Formula & Case & Functional & Remark & Result \\
\hline
rutile-type TiO2 with 5 Sn substituted for Ti per 8 formula units & one quasi-random cell, stress-free, space group Imm2, the ideal rutile cell's axes a ≤ b, single domain at 0 K and fixed strain & LDA & the same calculation in r2SCAN+rVV10 missed its lab check; seems to include a switch that may be irreversible; the cell is polar, so this may be a frozen ferroelectric's response; undoped rutile TiO2 comes out much too soft & permittivity between fields of ±1 MV/cm (along b) 88.1; polarization induced by 1 MV/cm (along b, in the stiffer sense) 3.10 μC/cm²; energy density stored at 1 MV/cm (along b, in the stiffer sense) 1.47 J/cm³; polarization induced by 1 MV/cm (along b, in the softer sense) 12.33 μC/cm²; energy density stored at 1 MV/cm (along b, in the softer sense) 1.40 J/cm³ \\
perovskite BaTiO3 with 1 Hf for Ti in 8 formula units & stress-free, space group R3m, pseudocubic axes a ≤ b ≤ c, single domain at 0 K and fixed strain & PBEsol & the same calculation in r2SCAN+rVV10 missed its lab check; the cell is polar, so this may be a frozen ferroelectric's response & permittivity between fields of ±1 MV/cm (along c) 46.9; polarization induced by 1 MV/cm (along c, in the stiffer sense) 3.56 μC/cm²; energy density stored at 1 MV/cm (along c, in the stiffer sense) 1.73 J/cm³; polarization induced by 1 MV/cm (along c, in the softer sense) 4.57 μC/cm²; energy density stored at 1 MV/cm (along c, in the softer sense) 2.42 J/cm³ \\
perovskite modification of CaTiO3 & fully relaxed Pnma, axes a_pc ≤ b_pc ≤ c_pc, single-domain response at 0 K and constant strain & LDA & the same calculation in r2SCAN+rVV10 missed its lab check; the soft mode is very sensitive to the pseudopotentials; r2SCAN+rVV10 overestimates undoped CaTiO3's permittivity & permittivity between fields of ±1 MV/cm (along c) 149; polarization induced by 1 MV/cm (along c) 13.07 μC/cm²; energy density stored at 1 MV/cm (along c) 5.55 J/cm³ \\
rutile-phase TiO2 containing 1 Sr in place of Ti and 2 F in place of O per 8 formula units & T = 0 K, single domain, strain fixed at the zero-stress geometry, most favorable configuration found, SG Imm2, ideal rutile cell axes, a ≤ b & r2SCAN+rVV10 with PBEsol's Born charges and ε∞ & this method missed its lab check; undoped rutile TiO2 comes out much too soft & permittivity between fields of ±1 MV/cm (along b) 35.3; polarization induced by 1 MV/cm (along b, in the stiffer sense) 3.02 μC/cm²; energy density stored at 1 MV/cm (along b, in the stiffer sense) 1.50 J/cm³; polarization induced by 1 MV/cm (along b, in the softer sense) 3.06 μC/cm²; energy density stored at 1 MV/cm (along b, in the softer sense) 1.53 J/cm³ \\
anatase-type TiO2 with Ce occupying 1 of the Ti sites in 16 formula units & stress-free, space group C2, the ideal anatase cell's axes a ≤ b, single domain at 0 K and fixed strain & LDA & the same calculation in r2SCAN+rVV10 missed its lab check & permittivity between fields of ±1 MV/cm (along b) 71.2; polarization induced by 1 MV/cm (along b, in the stiffer sense) 6.10 μC/cm²; energy density stored at 1 MV/cm (along b, in the stiffer sense) 2.77 J/cm³; polarization induced by 1 MV/cm (along b, in the softer sense) 6.33 μC/cm²; energy density stored at 1 MV/cm (along b, in the softer sense) 2.85 J/cm³ \\
rutile TiO2 with 2 Nd for Ti and 1 O vacancy in 8 formula units & lowest arrangement found, stress-free, space group P1, the ideal rutile cell's axes a ≤ b, single domain at 0 K and fixed strain & r2SCAN+rVV10 with PBEsol's Born charges and ε∞ & this method missed its lab check; the rutile cell is partly reconstructed; undoped rutile TiO2 comes out much too soft & permittivity between fields of ±1 MV/cm (along c) 23.7; polarization induced by 1 MV/cm (along c, in the stiffer sense) 1.99 μC/cm²; energy density stored at 1 MV/cm (along c, in the stiffer sense) 0.99 J/cm³; polarization induced by 1 MV/cm (along c, in the softer sense) 2.03 μC/cm²; energy density stored at 1 MV/cm (along c, in the softer sense) 1.02 J/cm³ \\
perovskite (BaZrO3)_8 containing 1 substitutional Ca at Ba positions & stress-free, space group Pm, pseudocubic axes a ≤ b ≤ c, single domain at 0 K and fixed strain & PBEsol & not checked against measurements; the cell is polar, so this may be a frozen ferroelectric's response & permittivity between fields of ±1 MV/cm (along a) 52.6; polarization induced by 1 MV/cm (along a) 4.57 μC/cm²; energy density stored at 1 MV/cm (along a) 2.28 J/cm³ \\
perovskite (SrTiO3)_8 containing 1 substitutional Cd at Sr positions & P-4m2, fully optimized at zero pressure, pseudocubic axes ordered a ≤ b ≤ c, single-domain fixed-cell response at 0 K & LDA & the same calculation in r2SCAN+rVV10 missed its lab check; functionals disagree on whether it's polar; omits the quantum motion that keeps real SrTiO3 non-polar & permittivity between fields of ±1 MV/cm (along c) 174; polarization induced by 1 MV/cm (along c) 15.36 μC/cm²; energy density stored at 1 MV/cm (along c) 5.88 J/cm³ \\
rutile TiO2 & (100) film clamped to the lattice of SnO2, space group Pnn2, the ideal rutile cell's axes, single domain at 0 K and fixed strain & r2SCAN+rVV10 with PBEsol's Born charges and ε∞ & this method missed its lab check; the cell is polar, so this may be a frozen ferroelectric's response; undoped rutile TiO2 comes out much too soft & permittivity between fields of ±1 MV/cm (normal to the film) 52.0; polarization induced by 1 MV/cm (normal to the film) 4.51 μC/cm²; energy density stored at 1 MV/cm (normal to the film) 2.25 J/cm³ \\
rutile TiO2 & (001) film strained 50% of the way to the lattice of RuO2, space group P42/mnm, the ideal rutile cell's axes a ≤ b, single domain at 0 K and fixed strain & PBEsol & the same calculation in r2SCAN+rVV10 missed its lab check; undoped rutile TiO2 comes out much too soft & permittivity between fields of ±1 MV/cm (normal to the film) 340; polarization induced by 1 MV/cm (normal to the film) 30.05 μC/cm²; energy density stored at 1 MV/cm (normal to the film) 11.95 J/cm³ \\
8-formula-unit perovskite SrTiO3 cell containing 1 Mg in place of Ti and 1 vacant O site & most favorable arrangement found, cell and ions relaxed, space group P1, pseudo-cubic axes with a ≤ b ≤ c, monodomain fixed-strain response at 0 K & PBEsol & the same calculation in r2SCAN+rVV10 missed its lab check; the cell is polar, so this may be a frozen ferroelectric's response; omits the quantum motion that keeps real SrTiO3 non-polar & permittivity between fields of ±1 MV/cm (along c) 194; polarization induced by 1 MV/cm (along c, in the stiffer sense) 16.34 μC/cm²; energy density stored at 1 MV/cm (along c, in the stiffer sense) 5.74 J/cm³; polarization induced by 1 MV/cm (along c, in the softer sense) 17.76 μC/cm²; energy density stored at 1 MV/cm (along c, in the softer sense) 6.03 J/cm³ \\
rutile-type TiO2 with 4 Sn substituted for Ti per 8 formula units & T = 0 K, constant strain, monodomain, one unstressed quasi-random cell of Cm symmetry, axes as in the ideal rutile cell with a ≤ b & r2SCAN+rVV10 with PBEsol's Born charges and ε∞ & this method missed its lab check; the cell is polar, so this may be a frozen ferroelectric's response; undoped rutile TiO2 comes out much too soft & permittivity between fields of ±1 MV/cm (along c) 42.8; polarization induced by 1 MV/cm (along c, in the stiffer sense) 3.69 μC/cm²; energy density stored at 1 MV/cm (along c, in the stiffer sense) 1.83 J/cm³; polarization induced by 1 MV/cm (along c, in the softer sense) 3.71 μC/cm²; energy density stored at 1 MV/cm (along c, in the softer sense) 1.84 J/cm³ \\
rutile TiO2 & (111) film at 0% biaxial strain, space group P42/mnm, the ideal rutile cell's axes a ≤ b, single domain at 0 K and fixed strain & r2SCAN+rVV10 with PBEsol's Born charges and ε∞ & this method missed its lab check; undoped rutile TiO2 comes out much too soft & permittivity between fields of ±1 MV/cm (normal to the film) 254; polarization induced by 1 MV/cm (normal to the film) 22.44 μC/cm²; energy density stored at 1 MV/cm (normal to the film) 9.54 J/cm³ \\
perovskite SrTiO3 with 2 N for O and 1 O vacancy in 8 formula units & lowest arrangement found, stress-free, space group P1, pseudocubic axes a ≤ b ≤ c, single domain at 0 K and fixed strain & PBEsol & the same calculation in r2SCAN+rVV10 missed its lab check; functionals disagree on whether it's polar; the cell is polar, so this may be a frozen ferroelectric's response; omits the quantum motion that keeps real SrTiO3 non-polar & permittivity between fields of ±1 MV/cm (along b) 158; polarization induced by 1 MV/cm (along b, in the stiffer sense) 11.85 μC/cm²; energy density stored at 1 MV/cm (along b, in the stiffer sense) 4.77 J/cm³; polarization induced by 1 MV/cm (along b, in the softer sense) 16.01 μC/cm²; energy density stored at 1 MV/cm (along b, in the softer sense) 4.33 J/cm³ \\
Sr-site co-doped Ruddlesden-Popper Sr2TiO4 (2 La + 2 Na per 4-formula-unit cell) & lowest arrangement found, stress-free, space group Cmm2, the ideal Ruddlesden-Popper cell's axes a ≤ b, single domain at 0 K and fixed strain & r2SCAN+rVV10 with PBEsol's Born charges and ε∞ & this method missed its lab check; the cell is polar, so this may be a frozen ferroelectric's response & permittivity between fields of ±1 MV/cm (along a) 49.4; polarization induced by 1 MV/cm (along a) 4.29 μC/cm²; energy density stored at 1 MV/cm (along a) 2.13 J/cm³ \\
anatase TiO2 with 2 La for Ti and 1 Mo for Ti in 8 formula units & lowest arrangement found, stress-free, space group P1, the ideal anatase cell's axes a ≤ b, single domain at 0 K and fixed strain & r2SCAN+rVV10 with PBEsol's Born charges and ε∞ & this method missed its lab check; the anatase cell is probably only metastable; the anatase cell is partly reconstructed & permittivity between fields of ±1 MV/cm (along a) 40.8; polarization induced by 1 MV/cm (along a, in the stiffer sense) 3.07 μC/cm²; energy density stored at 1 MV/cm (along a, in the stiffer sense) 1.47 J/cm³; polarization induced by 1 MV/cm (along a, in the softer sense) 3.98 μC/cm²; energy density stored at 1 MV/cm (along a, in the softer sense) 2.03 J/cm³ \\
B1 MgO with 4 substitutional Sr on the Mg sublattice per 16-formula-unit supercell & one quasi-random cell, stress-free, space group Cm, pseudocubic axes a ≤ b ≤ c, single domain at 0 K and fixed strain & LDA & not checked against measurements; the cell is polar, so this may be a frozen ferroelectric's response; r2SCAN+rVV10 misses the rise in permittivity seen in real (Be,Mg)O films & permittivity between fields of ±1 MV/cm (along b) 47.6; polarization induced by 1 MV/cm (along b, in the stiffer sense) 3.77 μC/cm²; energy density stored at 1 MV/cm (along b, in the stiffer sense) 1.51 J/cm³; polarization induced by 1 MV/cm (along b, in the softer sense) 4.48 μC/cm²; energy density stored at 1 MV/cm (along b, in the softer sense) 1.84 J/cm³ \\
TiO2/GeO2 superlattice (rutile phase, (110) stacking) & 1 and 1 cation planes in turn, stress-free, space group Pmmm, the ideal rutile cell's axes a ≤ b, single domain at 0 K and fixed strain & r2SCAN+rVV10 with PBEsol's Born charges and ε∞ & this method missed its lab check; functionals disagree on whether it's polar; undoped rutile TiO2 comes out much too soft & permittivity between fields of ±1 MV/cm (normal to the layers) 27.4; polarization induced by 1 MV/cm (normal to the layers) 2.34 μC/cm²; energy density stored at 1 MV/cm (normal to the layers) 1.17 J/cm³ \\
perovskite SrHfO3 with 2 La for Sr and 1 Sr vacancy in 8 formula units & lowest arrangement found, stress-free, space group Pm, pseudocubic axes a ≤ b ≤ c, single domain at 0 K and fixed strain & LDA & not checked against measurements & permittivity between fields of ±1 MV/cm (along a) 30.3; polarization induced by 1 MV/cm (along a, in the stiffer sense) 2.54 μC/cm²; energy density stored at 1 MV/cm (along a, in the stiffer sense) 1.26 J/cm³; polarization induced by 1 MV/cm (along a, in the softer sense) 2.65 μC/cm²; energy density stored at 1 MV/cm (along a, in the softer sense) 1.34 J/cm³ \\
perovskite modification of BaSnO3 & I4/mcm, fully optimized at zero pressure, pseudocubic axes ordered a ≤ b ≤ c, single-domain fixed-cell response at 0 K & PBEsol & not checked against measurements; its symmetry isn't settled; the gap is narrow, which makes responses unsure & permittivity between fields of ±1 MV/cm (along b) 21.4; polarization induced by 1 MV/cm (along b) 1.81 μC/cm²; energy density stored at 1 MV/cm (along b) 0.90 J/cm³ \\
perovskite modification of KNbO3 & film with -2% equibiaxial strain in the (001) plane, P4mm symmetry, axes a_pc ≤ b_pc, monodomain, cell fully clamped, 0 K & LDA & the same calculation in r2SCAN+rVV10 missed its lab check; the cell is polar, so this may be a frozen ferroelectric's response & permittivity between fields of ±1 MV/cm (normal to the film) 18.6; polarization induced by 1 MV/cm (normal to the film, in the stiffer sense) 1.52 μC/cm²; energy density stored at 1 MV/cm (normal to the film, in the stiffer sense) 0.76 J/cm³ \\
rutile-type TiO2 with 1 Hf substituted for Ti per 8 formula units & (001)-oriented film under -2% biaxial strain, space group C2/m, axes of the ideal rutile cell with a ≤ b, single domain, 0 K, constant strain & r2SCAN+rVV10 with PBEsol's Born charges and ε∞ & this method missed its lab check; undoped rutile TiO2 comes out much too soft & permittivity between fields of ±1 MV/cm (normal to the film) 218; polarization induced by 1 MV/cm (normal to the film) 19.21 μC/cm²; energy density stored at 1 MV/cm (normal to the film) 8.25 J/cm³ \\
perovskite (CaTiO3)_8 containing 2 substitutional Zr at Ti positions & single SQS cell clamped at its stress-free shape and volume, P21 space group, pseudocubic setting with a ≤ b ≤ c, one domain, T = 0 K & r2SCAN+rVV10 with PBEsol's Born charges and ε∞ & this method missed its lab check; functionals give different space groups; r2SCAN+rVV10 overestimates undoped CaTiO3's permittivity & permittivity between fields of ±1 MV/cm (along a) 129; polarization induced by 1 MV/cm (along a) 11.36 μC/cm²; energy density stored at 1 MV/cm (along a) 3.66 J/cm³ \\
a (111) superlattice of perovskite SrTiO3 and SrHfO3 & 2 and 2 cation planes in turn, stress-free, space group Pc, pseudocubic axes a ≤ b ≤ c, single domain at 0 K and fixed strain & PBEsol & the same calculation in r2SCAN+rVV10 missed its lab check; omits the quantum motion that keeps real SrTiO3 non-polar & permittivity between fields of ±1 MV/cm (normal to the layers) 69.5; polarization induced by 1 MV/cm (normal to the layers, in the stiffer sense) 6.05 μC/cm²; energy density stored at 1 MV/cm (normal to the layers, in the stiffer sense) 3.01 J/cm³; polarization induced by 1 MV/cm (normal to the layers, in the softer sense) 6.08 μC/cm²; energy density stored at 1 MV/cm (normal to the layers, in the softer sense) 3.01 J/cm³ \\